Crystal	Symmetry	Method	Remark	E_form [eV atom⁻¹]	experiment
Al4PAsSb2	Amm2	TM	-	-0.20	-
TiVNi2Si4	P4/mmm	PET-OMat-S (machine-learned potential)	-	-0.43	-
ZrRhPdAl	F-43m	DFT-r2SCAN	-	-0.90	-
Sr2ZrO4	Pbam	DFT (LDA)	doubtful: it includes the strain energy of another functional's geometry	-3.63	-
PtPb2	Fm-3m	DFT (LDA)	-	-0.10	-
Sb2Se3S	Cm	DFT (LDA)	doubtful: it includes the strain energy of another functional's geometry	-0.20	-
Ca2ThS4	Cmmm	r2SCAN+D3(BJ)-ATM	-	-2.39	-
HfNb2WO10	P4mm	DFT-PBEsol	-	-2.64	-
ZnPb2Br5Cl	Cm	r2SCAN+D3(BJ)	doubtful: it includes the strain energy of another functional's geometry	-1.23	-
Sr8SbAs3	Amm2	rSCAN	doubtful: it includes the strain energy of another functional's geometry	-1.02	-
Ti4N5	I4/m	TM	-	-1.59	-
LaAlIn2O6	R-3	TM	-	-2.44	-
HfZrMoAu	F-43m	DFT-HSE06	-	-0.24	-
Cd2Sn2SeTe3	R3m	DFT-r2SCAN	-	-0.38	-
AgCNS	R3m	RPA@r2SCAN	-	0.25	AgCNS (C2/c): formation enthalpy 21 kcal/mol
TaNb5N6	P-62m	DFT-PBEsol	-	-1.31	-
InAl4As4Sb	R3m	rev-vdW-DF2	doubtful: it includes the strain energy of another functional's geometry	-0.35	-
HfIrCuAl	F-43m	MS0	-	-0.72	-
YZrB4	Immm	DFT-r2SCAN	-	-0.83	-
TaMo3N4	P-3m1	DFT-HSE06	-	-0.52	-
Cu2Ga2STe3	C2	DFT-HSE06	-	-0.48	-
SrNi2Ga3	P6/mmm	LAK	-	-0.36	-
Fe2AlSi2	P-3m1	DFT-PBEsol	-	-0.41	-
HfPt2S6	R-3	r2SCAN+D3(BJ)-ATM	-	-0.90	-